First-principles data

ThB6 (Pm-3m), (311) surface, 3.7 Å film; DFT (r2SCAN); mean NN distance 1.811 Å; z_max − z_min of the slab's atomic positions 3.347 Å; minimum atomic pair distance r_min 1.626 Å